formula & case & theory & remark & result \\
\hline
bare (110)-oriented copper surface & Si atom (in C3H9Si; bonded to 3 C, and to 2 Cu of the surface) of the adsorbed product of the step SiMe3(NMe2) → SiMe3* + NMe2*, adsorbed at an areal density of 0.93/nm² & r2SCAN+rVV10 & the product may have lower forms & bond length Si-C 1.89 Å; shortest bond length Si-Cu (to the surface) 2.37 Å; longest bond length Si-Cu (to the surface) 2.51 Å; height above the adsorbate-free surface's top heavy atom 2.1 Å \\
bare (110)-oriented molybdenum surface & Si atom (bonded to C and 3 Cl) of intact adsorbed SiMeCl3, adsorbed at an areal density of 0.89/nm² & r2SCAN+rVV10 & at best metastable, as a reacted form is lower & bond length Si-C 1.83 Å; shortest bond length Si-Cl 2.03 Å; longest bond length Si-Cl 2.08 Å; height above the adsorbate-free surface's top heavy atom 3.7 Å \\